clean monoclinic HfO2(001) surface, surface Hf atom (bonded to 5 O, and to Cl of the adsorbate; 0.9 Å below the adsorbate-free surface's top heavy atom; one of 2 alike) beside intact adsorbed SiCl4, at a coverage of 0.95/nm² by HSE06 ΔSCF on r2SCAN+rVV10 geometries (remark: its lab check passed, but had no case like this; the surface is metastable, as it has a lower form; its calibration, in a metal, may not carry over; at best metastable, as a reacted form is lower; less sure for a transition metal in a compound) => core-level Hf 4f7/2 binding energy (from the vacuum level of the adsorbate-free surface, calibrated to one measured line) 22.26 eV